Simulation summary

At the r²SCAN level, tetragonal Pd3PtZn4(114) surface (I4/mmm) shows a surface energy γ of 1.36 J m⁻².
According to r²SCAN, orthorhombic Ir2Al3(110) surface (Immm) has a surface energy γ of 1.42 J m⁻².
According to r²SCAN+rVV10, tetragonal SrZn2Sb2(001) surface (I4/mmm) has a surface energy γ of 0.48 J m⁻².
According to r²SCAN+rVV10, hexagonal CaLaGa4(0001) surface (P6/mmm) has a surface energy γ of 1.18 J m⁻².
At the r²SCAN level, the (11-21) surface of Mo2P (P-62m) shows a surface energy γ of 1.37 J m⁻².
At the r²SCAN level, orthorhombic ZrMoN2(112) surface (Pnma) shows a surface energy γ of 2.01 J m⁻².
According to r²SCAN, orthorhombic YSc2Au6(211) surface (Immm) has a surface energy γ of 1.31 J m⁻².
According to r²SCAN+rVV10, the (10-13) surface of WSeS (P-6m2) (remark: may be polar) has a surface energy γ of 1.28 J m⁻².
At the r²SCAN level, triclinic HgVO3(11-1) surface (P-1) shows a surface energy γ of 0.41 J m⁻².
According to r²SCAN, hexagonal Mo2Zn3Ga(21-30) surface (P6_3/mmc) has a surface energy γ of 1.76 J m⁻².
At the r²SCAN level, the (011) surface of Na3YBr6 (P21/c) shows a surface energy γ of 0.19 J m⁻².
According to r²SCAN, the (211) surface of Mg2Ti3O8 (P-1) has a surface energy γ of 1.17 J m⁻².
According to r²SCAN, cubic Laves phase HfCo2(110) surface has a surface energy γ of 2.63 J m⁻².
According to GGA-PBEsol, tetragonal CaW4C4(110) surface (I4/m) has a surface energy γ of 2.14 J m⁻².
At the r²SCAN level, the (110) surface of Ni3Si (Pm-3m) (no spin) shows a surface energy γ of 2.55 J m⁻².
According to r²SCAN, the (01-13) surface of Li2Ti4O9 (P3c1) has a surface energy γ of 1.18 J m⁻².
According to r²SCAN, cubic Lu2Sc2C3(100) surface (I2_13) (remark: may be polar) has a surface energy γ of 1.96 J m⁻².
At the r²SCAN+rVV10 level, monoclinic ZnAl6Si2(111) surface (C2/m) shows a surface energy γ of 1.00 J m⁻².
At the r²SCAN level, rhombohedral Ba3Tb4O9(01-12) surface (R32) shows a surface energy γ of 0.91 J m⁻².
According to r²SCAN, trigonal Y3NiRh2(0001) surface (P-3m1) (spin polarisation off) has a surface energy γ of 1.31 J m⁻².
According to r²SCAN, the (001) surface of Nb2MoSe (P4/nmm) has a surface energy γ of 0.08 J m⁻².
According to r²SCAN+rVV10, cubic MnTaTe(311) surface (F-43m) (spin polarisation off) (remark: may be polar) has a surface energy γ of 2.23 J m⁻².
According to GGA-PBEsol, cubic AcMg2In(100) surface (Fm-3m) (remark: perhaps lowered by a distortion) has a surface energy γ of 0.67 J m⁻².
According to r²SCAN, tetragonal Cu2HgSiS4(101) surface (I-4) has a surface energy γ of 0.39 J m⁻².